{"formula": "Bi2RhBa6", "sg": "#14", "xc": "r2SCAN+rVV10", "zz component of the Rh electric-field-gradient tensor in its principal axis system [×10²¹ V/m²]": 2.04, "EFG asymmetry (Rh)": 0.63, "zz component of the Bi electric-field-gradient tensor in its principal axis system [×10²¹ V/m²]": -11.7, "EFG asymmetry (Bi)": 0.65, "magnitude of e²qQ/h at the Bi site [MHz]": 119, "highest pure quadrupole resonance frequency of bismuth [MHz]": 19.1}
{"formula": "Mg4MoRh5", "sg": "P4/mmm", "xc": "r2SCAN", "zz component of the Mo electric-field-gradient tensor in its principal axis system [×10²¹ V/m²]": 3.88, "EFG asymmetry (Mo)": 0.00, "magnitude of e²qQ/h at the Mo site [MHz]": 2.07, "highest pure quadrupole resonance frequency of molybdenum [MHz]": 0.620}
{"formula": "Zn8TiHf3", "sg": "#156", "xc": "r2SCAN", "zz component of the Ti electric-field-gradient tensor in its principal axis system [×10²¹ V/m²]": -0.40, "EFG asymmetry (Ti)": 0.00, "magnitude of e²qQ/h at the Ti site [MHz]": 2.41, "highest pure quadrupole resonance frequency of titanium [MHz]": 0.516}
{"formula": "Cu4BaGe2", "sg": "#65", "xc": "r2SCAN", "zz component of the Ba electric-field-gradient tensor in its principal axis system [×10²¹ V/m²]": -4.69, "EFG asymmetry (Ba)": 0.35, "magnitude of e²qQ/h at the Ba site [MHz]": 26.8, "highest pure quadrupole resonance frequency of barium [MHz]": 13.7, "zz component of the Ge electric-field-gradient tensor in its principal axis system [×10²¹ V/m²]": 5.62, "EFG asymmetry (Ge)": 0.62}
{"formula": "MnPO4F", "sg": "#2", "xc": "r2SCAN+U", "zz component of the P electric-field-gradient tensor in its principal axis system [×10²¹ V/m²]": -0.67, "EFG asymmetry (P)": 0.63, "zz component of the F electric-field-gradient tensor in its principal axis system [×10²¹ V/m²]": 17.2, "EFG asymmetry (F)": 0.45}
{"formula": "Ba5Au2N2", "sg": "C2/m", "xc": "r2SCAN+rVV10", "zz component of the N electric-field-gradient tensor in its principal axis system [×10²¹ V/m²]": 0.75, "EFG asymmetry (N)": 0.76, "magnitude of e²qQ/h at the N site [MHz]": 0.373, "highest pure quadrupole resonance frequency of nitrogen [MHz]": 0.351}
{"formula": "BaAgO2", "sg": "P4/mmm", "xc": "r2SCAN", "zz component of the Ag electric-field-gradient tensor in its principal axis system [×10²¹ V/m²]": 11.5, "EFG asymmetry (Ag)": 0.00, "zz component of the Ba electric-field-gradient tensor in its principal axis system [×10²¹ V/m²]": -7.88, "EFG asymmetry (Ba)": 0.00, "magnitude of e²qQ/h at the Ba site [MHz]": 44.9, "highest pure quadrupole resonance frequency of barium [MHz]": 22.5}
{"formula": "Ca2CuTe4O10F2", "sg": "#2", "xc": "r2SCAN+U", "zz component of the Ca electric-field-gradient tensor in its principal axis system [×10²¹ V/m²]": 1.81, "EFG asymmetry (Ca)": 0.66, "magnitude of e²qQ/h at the Ca site [MHz]": 1.79, "highest pure quadrupole resonance frequency of calcium [MHz]": 0.365, "zz component of the Cu electric-field-gradient tensor in its principal axis system [×10²¹ V/m²]": -8.60, "EFG asymmetry (Cu)": 0.13}
{"formula": "NiTbC2", "sg": "#38", "xc": "r2SCAN", "zz component of the Ni electric-field-gradient tensor in its principal axis system [×10²¹ V/m²]": -0.97, "EFG asymmetry (Ni)": 0.98, "magnitude of e²qQ/h at the Ni site [MHz]": 3.79, "highest pure quadrupole resonance frequency of nickel [MHz]": 2.18, "zz component of the C electric-field-gradient tensor in its principal axis system [×10²¹ V/m²]": -2.89, "EFG asymmetry (C)": 0.28}
{"formula": "Mn2CrAs4", "sg": "#12", "xc": "r2SCAN", "zz component of the Cr electric-field-gradient tensor in its principal axis system [×10²¹ V/m²]": -0.54, "EFG asymmetry (Cr)": 0.25, "magnitude of e²qQ/h at the Cr site [MHz]": 1.96, "highest pure quadrupole resonance frequency of chromium [MHz]": 0.993, "zz component of the Mn electric-field-gradient tensor in its principal axis system [×10²¹ V/m²]": -1.48, "EFG asymmetry (Mn)": 0.83}
{"formula": "BaPtP2O7", "sg": "Pnma", "xc": "r2SCAN", "zz component of the Ba electric-field-gradient tensor in its principal axis system [×10²¹ V/m²]": -9.09, "EFG asymmetry (Ba)": 0.14, "magnitude of e²qQ/h at the Ba site [MHz]": 51.8, "highest pure quadrupole resonance frequency of barium [MHz]": 26.0}
{"formula": "CaNi2(VO)2(PO4)4", "sg": "Pmc21", "xc": "r2SCAN+U", "zz component of the Ca electric-field-gradient tensor in its principal axis system [×10²¹ V/m²]": 2.91, "EFG asymmetry (Ca)": 0.26, "magnitude of e²qQ/h at the Ca site [MHz]": 2.87, "highest pure quadrupole resonance frequency of calcium [MHz]": 0.611, "zz component of the Ni electric-field-gradient tensor in its principal axis system [×10²¹ V/m²]": -7.31, "EFG asymmetry (Ni)": 0.86}
{"formula": "Pd3Pt2Zn", "sg": "Cmmm", "xc": "r2SCAN", "zz component of the Zn electric-field-gradient tensor in its principal axis system [×10²¹ V/m²]": -0.70, "EFG asymmetry (Zn)": 0.36, "magnitude of e²qQ/h at the Zn site [MHz]": 2.08, "highest pure quadrupole resonance frequency of zinc [MHz]": 0.608}
{"formula": "Co2Ti2Mg", "sg": "#127", "xc": "r2SCAN", "zz component of the Mg electric-field-gradient tensor in its principal axis system [×10²¹ V/m²]": 3.06, "EFG asymmetry (Mg)": 0.03, "magnitude of e²qQ/h at the Mg site [MHz]": 14.7, "highest pure quadrupole resonance frequency of magnesium [MHz]": 4.42, "zz component of the Ti electric-field-gradient tensor in its principal axis system [×10²¹ V/m²]": 3.37, "EFG asymmetry (Ti)": 0.30}
{"formula": "RbTlSO4", "sg": "Cmcm", "xc": "r2SCAN", "zz component of the Rb electric-field-gradient tensor in its principal axis system [×10²¹ V/m²]": 2.71, "EFG asymmetry (Rb)": 0.09, "magnitude of e²qQ/h at the Rb site [MHz]": 8.73, "highest pure quadrupole resonance frequency of rubidium [MHz]": 4.37, "zz component of the Tl electric-field-gradient tensor in its principal axis system [×10²¹ V/m²]": 2.45, "EFG asymmetry (Tl)": 0.99}
{"formula": "VLi4N3", "sg": "#73", "xc": "r2SCAN", "zz component of the V electric-field-gradient tensor in its principal axis system [×10²¹ V/m²]": 2.71, "EFG asymmetry (V)": 0.14, "magnitude of e²qQ/h at the V site [MHz]": 3.41, "highest pure quadrupole resonance frequency of vanadium [MHz]": 0.729}